First-principles data

otherwise clean Si(001)-(2×1) with one subsurface C atom directly below the reaction site, reaction H* + H* → H2(g) (recombinative desorption) at neighbouring atoms of two dimers in one row (Si-H and Si-H), 2.36 nm² supercell | r2SCAN+rVV10 (remark: a bare dimer is flat rather than buckled in some state) | zero-point correction to the activation barrier: -0.15 eV
β-Si3N4(0001) with 6.0 NH2 and 6.0 NH per nm², reaction N-H* + MoF6 → N-MoF5* + HF (first ligand exchange), 1.50 nm² cell | r2SCAN+rVV10 | ZPE(TS) − ZPE(adsorbed state): -0.15 eV | difference in zero-point energy between the transition state and the separated reactants: -0.10 eV | ZPE correction to the adsorption energy of the unreacted adsorbed state: 0.05 eV
uncovered Mo(110) surface, reaction MoCl4* → MoCl3* + Cl* (further dissociation; following MoCl5 → MoCl4* + Cl*; the grafted Mo is bonded to four Mo of the surface), 1.12 nm² supercell | r2SCAN+rVV10 | zero-point correction to the activation barrier: -0.01 eV
Si(111), with one H on each top Si atom, etch step (*Si)3Si(NH2) + H2O(g) → (*Si)2Si(NH2)(OH) + *SiH (H2O breaking the Si-Si back bond), 1.15 nm² cell | r2SCAN+rVV10 | zero-point vibrational energy (ZPVE) correction to the barrier height from the adsorbed state: -0.08 eV | zero-point correction to the barrier measured from the separated reactants: 0.00 eV | zero-point energy correction to the adsorption energy prior to reaction: 0.08 eV | ΔE_ZPE for forming the product from the separated reactants: 0.04 eV
GaN(10-10) surface without adsorbates, reaction MoO2Cl2 → MoO2Cl* + Cl* (dissociative adsorption), 0.99 nm² supercell | r2SCAN+rVV10 (remark: the saddle covers only a later part of the step; the saddle may be that of another motion) | zero-point-energy correction to the energy barrier from the initial state of the path: -0.01 eV | difference in zero-point energy between the transition state and the separated reactants: 0.02 eV
amorphous SiO2 with 4.1 OH groups per square nanometer, reaction O-H* + Si(nPr)(OMe)3 → O-Si(OMe)3* + C3H8 (first ligand exchange), 1.45 nm² supercell | r2SCAN+rVV10 (remark: one patch of a glass that a learned potential made) | ZPE(TS) − ZPE(adsorbed state): -0.12 eV | difference in zero-point energy between the transition state and the separated reactants: -0.10 eV | ZPE correction to the adsorption energy of the unreacted adsorbed state: 0.02 eV | zero-point vibrational contribution to the energy of reaction, from isolated reactants to isolated products: 0.03 eV
Ge(100)-(2×1):H, one H per surface dimer atom, reaction Ge-H* + HfCl4 → Ge-Cl* + HfHCl3 (ligand's swap with surface hydrogen), 1.28 nm² supercell | r2SCAN+rVV10 | ZPE(TS) − ZPE(adsorbed state): -0.02 eV | difference in zero-point energy between the transition state and the separated reactants: -0.01 eV | ZPE correction to the adsorption energy of the unreacted adsorbed state: 0.01 eV | zero-point vibrational contribution to the energy of reaction, from isolated reactants to isolated products: -0.03 eV
monolayer MoSe2, etch step Cl2(g) → Cl (held as an anion, near the surface but with no covalent bond to it) + Cl (on 1 Se) (Cl2 breaking its Cl-Cl bond), 1.51 nm² supercell | r2SCAN+rVV10 | ΔE_ZPE for the barrier measured from the adsorbed state: -0.01 eV | ΔZPE‡ (separated reactants → TS): 0.00 eV | ZPE correction to the adsorption energy before reaction: 0.01 eV | reaction ZPE change, ΔZPE_rxn (product minus separated reactants): 0.00 eV
HfF4(100) plus one HfF4 unit, ligand transfer F* + SiCl4 → Cl* + SiFCl3, which hands Cl to the added Hf atom (originally bonded to 6 F), 1.52 nm² supercell | r2SCAN+rVV10 | ΔE_ZPE for the barrier measured from the adsorbed state: 0.00 eV | ΔZPE‡ (separated reactants → TS): 0.03 eV | ZPE correction to the adsorption energy before reaction: 0.02 eV | difference in zero-point vibrational energy between the separated products and the separated reactants: 0.02 eV
clean Si(001)-(2×1), reaction NH3(g) → NH2* + H* (dissociative adsorption; NH2 goes to the Si atom and H to the Ge atom) at neighbouring atoms of two dimers in one row (bare Si and bare Ge), 2.36 nm² supercell | r2SCAN+rVV10 (remark: the adsorbed state is at another site) | ZPE(TS) − ZPE(adsorbed state): -0.20 eV | ZPE correction to the adsorption energy of the unreacted adsorbed state: 0.15 eV
otherwise clean GaN(10-10), reaction CH3* + H* → CH4(g) (recombinative desorption) at two bonded surface atoms (Al-CH3 and N-H), 1.32 nm² cell | r2SCAN+rVV10 | zero-point correction to the activation barrier: -0.12 eV | zero-point vibrational energy (ZPVE) correction to the reaction energy for forming the separated products: -0.06 eV
hydroxylated anatase TiO2(001), OH_t density = 4.7 nm⁻² (t = terminal), reaction O-Ti(NMe2)3* + H2O → O-Ti(NMe2)2(OH)* + HNMe2 (co-reactant's ligand exchange; following O-H* + Ti(NMe2)4 → O-Ti(NMe2)3* + HNMe2; the grafted Ti is bonded to one O of the surface), 1.28 nm² supercell | r2SCAN+rVV10 | ZPE(TS) − ZPE(adsorbed state): -0.11 eV | difference in zero-point energy between the transition state and the separated reactants: -0.01 eV | ZPE correction to the adsorption energy of the unreacted adsorbed state: 0.10 eV | zero-point vibrational contribution to the energy of reaction, from isolated reactants to isolated products: 0.07 eV
OH-terminated α-Al2O3(0001) with a bridging-OH coverage of 15.3 per nm², reaction O-H* + O-SiMe2(NMe2)* → (O)2SiMe2* + HNMe2 (later ligand exchange; following O-H* + SiMe2(NMe2)2 → O-SiMe2(NMe2)* + HNMe2; the grafted Si is bonded to one O of the surface), 1.37 nm² supercell | r2SCAN+rVV10 | zero-point correction to the activation barrier: -0.04 eV | zero-point vibrational energy (ZPVE) correction to the reaction energy for forming the separated products: 0.01 eV
bare monoclinic HfO2(001), etch step CH3F(g) → CH3 (on 1 O) + F (on 2 Hf) (CH3F breaking its C-F bond), 1.06 nm² cell | r2SCAN+rVV10 (remark: the surface is metastable, as it has a lower form) | ΔE_ZPE for the barrier measured from the adsorbed state: -0.08 eV | ΔZPE‡ (separated reactants → TS): -0.02 eV | ZPE correction to the adsorption energy before reaction: 0.06 eV | reaction ZPE change, ΔZPE_rxn (product minus separated reactants): 0.06 eV
Nb(110) with 0.8 Br per nm² on its terrace, etch step *NbBr + *Br → NbBr2(g) (the Nb is an adatom, and takes Br from the terrace), 1.23 nm² cell | r2SCAN+rVV10 | zero-point correction to the activation barrier: -0.01 eV
pristine bixbyite In2O3(111), etch step CHF3(g) → CHF2 (on 1 O) + F (on 2 In) (CHF3 breaking its C-F bond), cell area 1.78 nm² | r2SCAN+rVV10 | zero-point vibrational energy (ZPVE) correction to the barrier height from the adsorbed state: -0.10 eV | zero-point correction to the barrier measured from the separated reactants: -0.08 eV | zero-point energy correction to the adsorption energy prior to reaction: 0.02 eV | ΔE_ZPE for forming the product from the separated reactants: 0.02 eV
otherwise clean InP(001) with the (2×4) mixed-dimer reconstruction, reaction H* + H* → H2(g) (recombinative desorption) at the two atoms of one dimer (In-H and P-H), 2.77 nm² supercell | r2SCAN+rVV10 | zero-point correction to the activation barrier: -0.09 eV | zero-point vibrational energy (ZPVE) correction to the reaction energy for forming the separated products: -0.10 eV
adsorbate-free Si0.75Ge0.25(001)-(2×1) with its in-plane lattice constrained to that of Si (−1.0%), reaction AsH3(g) → AsH2* + H* (dissociative adsorption) at the two atoms of one dimer (bare Si and bare Si), 2.36 nm² supercell | r2SCAN+rVV10 (remark: one random arrangement of the alloy) | ZPE(TS) − ZPE(adsorbed state): -0.08 eV | difference in zero-point energy between the transition state and the separated reactants: -0.01 eV | ZPE correction to the adsorption energy of the unreacted adsorbed state: 0.07 eV | difference in zero-point energy between the product and the separated reactants (product minus reactants): 0.06 eV
uncovered Ru(0001) surface, reaction RuCp2 → Ru(C5H5)* + C5H5* (dissociative adsorption), 1.01 nm² supercell | r2SCAN+rVV10 (remark: crowded by its periodic images; the saddle covers only a later part of the step; the saddle may be that of another motion) | zero-point-energy correction to the energy barrier from the initial state of the path: -0.03 eV | difference in zero-point energy between the transition state and the separated reactants: -0.15 eV
amorphous InGaZnO4 with 6.9 OH groups per square nanometer, reaction O-H* + O-SiMe2(NMe2)* → (O)2SiMe2* + HNMe2 (later ligand exchange; following O-H* + SiMe2(NMe2)2 → O-SiMe2(NMe2)* + HNMe2; the grafted Si is bonded to one O of the surface), 1.16 nm² supercell | r2SCAN+rVV10 (remark: one patch of a glass that a learned potential made; the saddle covers only part of the step) | zero-point correction to the activation barrier: 0.04 eV
otherwise H-covered Si(001)-2×1, with one Ga atom in the nearest like top site that isn't bonded to the site, reaction SiH2Cl2(g) → SiH2Cl* + Cl* (dissociative adsorption) at the two atoms of one dimer (bare Si and bare Si), no H on Ga, 2.36 nm² cell | r2SCAN+rVV10 | ZPE(TS) − ZPE(adsorbed state): -0.01 eV | difference in zero-point energy between the transition state and the separated reactants: 0.00 eV | ZPE correction to the adsorption energy of the unreacted adsorbed state: 0.02 eV | difference in zero-point energy between the product and the separated reactants (product minus reactants): 0.02 eV
fivefold-coordinated site on ScF3(100), ligand transfer F* + HCl → Cl* + HF, which hands Cl to a top Sc atom (originally bonded to 5 F), 1.62 nm² supercell | r2SCAN+rVV10 (remark: the saddle covers only a later part of the step; the saddle may be that of another motion) | zero-point energy (ZPE) contribution to the barrier height, relative to the path's starting point: 0.05 eV | ΔZPE‡ (separated reactants → TS): 0.10 eV
uncovered Rh(111) surface, reaction HfCl4 → HfCl3* + Cl* (dissociative adsorption), 0.99 nm² supercell | r2SCAN+rVV10 (remark: r2SCAN+rVV10's magnetism here may be an artefact) | ZPE(TS) − ZPE(adsorbed state): -0.01 eV | difference in zero-point energy between the transition state and the separated reactants: 0.01 eV | ZPE correction to the adsorption energy of the unreacted adsorbed state: 0.02 eV | difference in zero-point energy between the product and the separated reactants (product minus reactants): 0.01 eV
uncovered monoclinic WO3 (001), etch step CH3F(g) → CH3 (on 1 O) + F (on 1 W) (CH3F breaking its C-F bond), 1.08 nm² supercell | r2SCAN+rVV10 | ΔE_ZPE for the barrier measured from the adsorbed state: -0.02 eV | ΔZPE‡ (separated reactants → TS): 0.04 eV | ZPE correction to the adsorption energy before reaction: 0.06 eV | reaction ZPE change, ΔZPE_rxn (product minus separated reactants): 0.06 eV